At the HSE06 level, orthorhombic BaPdS2 (barium palladium sulfide) (Cmcm, #63) (under biaxial strain of -2% in the (001) plane) shows a calculated band gap of 1.68 eV.